DFT results

* La2Co2NiPt (space group Pmma), superlattice period 1 + 1: DFT (PBEsol) average bond length from Pt to its 3 closest atoms 2.472 Å